DFT results

| Formula | Space group | Method | Remark | Bulk over shear modulus | Longitudinal sound speed [km/s] | Transverse sound speed [km/s] | Mean sound speed [km/s] | Debye temperature [K] | Minimum lattice thermal conductivity [W/(m K)] |
|---|---|---|---|---|---|---|---|---|---|
| defect stannite ZnIn2Se4 | - | r2SCAN+rVV10 | - | 1.93 | 3.51 | 1.94 | 2.16 | 215 | 0.46 |
| La3NiRh | C2/m | r²SCAN | metallic, and in good metals electrons carry most of the heat | 5.12 | 2.63 | 1.04 | 1.17 | 114 | 0.28 |
| La3Au4In2 | C2/m | r²SCAN | metallic, and in good metals electrons carry most of the heat | 3.54 | 3.16 | 1.43 | 1.62 | 164 | 0.39 |
| La4Ge5Si2 | P2/m | r²SCAN | metallic, and in good metals electrons carry most of the heat | 1.65 | 4.63 | 2.68 | 2.97 | 307 | 0.67 |
| Zr2RhZn | P4/mmm | r²SCAN | metallic, and in good metals electrons carry most of the heat | 3.91 | 4.82 | 2.11 | 2.38 | 270 | 0.73 |
| YWO4Br | P-1 | r²SCAN | - | 2.18 | 3.99 | 2.13 | 2.38 | 270 | 0.67 |
| Zr2VMnGe2 | P-4m2 | r²SCAN | metallic, and in good metals electrons carry most of the heat | 1.69 | 5.67 | 3.26 | 3.62 | 418 | 1.0 |
| Ca3YZr2As6 | C2/m | r²SCAN | metallic, and in good metals electrons carry most of the heat | 1.69 | 5.12 | 2.95 | 3.27 | 338 | 0.74 |
| Cs2Ag2TiS4 | P42/mcm | r2SCAN+rVV10 | - | 1.89 | 3.41 | 1.90 | 2.12 | 209 | 0.44 |
| Tl2Te3 | C2/c | r2SCAN+rVV10 | - | 2.43 | 2.25 | 1.16 | 1.30 | 120 | 0.25 |
| Hf2Co2Ir2ZnIn | P-4m2 | r²SCAN | metallic, and in good metals electrons carry most of the heat | 2.46 | 4.50 | 2.31 | 2.59 | 309 | 0.82 |
| SrScSb | I4/mmm | r2SCAN+rVV10 | metallic, and in good metals electrons carry most of the heat | 1.59 | 4.36 | 2.55 | 2.82 | 270 | 0.54 |
| LaZrSb2 | R-3m | r2SCAN+rVV10 | metallic, and in good metals electrons carry most of the heat | 1.92 | 4.38 | 2.43 | 2.71 | 262 | 0.54 |
| W5Pt3 | Cmmm | r²SCAN | metallic, and in good metals electrons carry most of the heat | 2.27 | 5.00 | 2.64 | 2.95 | 353 | 0.92 |
| MgRhSn | P4/nmm | r²SCAN | metallic, and in good metals electrons carry most of the heat | 2.90 | 4.18 | 2.03 | 2.28 | 252 | 0.63 |
| beta-Li2SnO3 | - | r²SCAN | - | 1.70 | 5.92 | 3.40 | 3.78 | 523 | 1.5 |